crystal	system	functional	remark	A_iso(¹⁷⁷Hf) [MHz]	¹⁷⁷Hf anisotropic hyperfine parameter b (A∥ = a + 2b) [MHz]
monoclinic HfO2	C-Nb pair (CO–NbHf), charge +2, spin 1/2, on the O site with 3 Hf at a mean 2.08 Å, about C1 symmetry, nucleus: Hf with 7 O at 2.04 to 2.29 Å, 3.06 Å from the atom with the most spin	PBEsol on HSE06 geometries	hardly checked against measurements for such a metal; the isotropic part lacks core polarization	18.9	1.26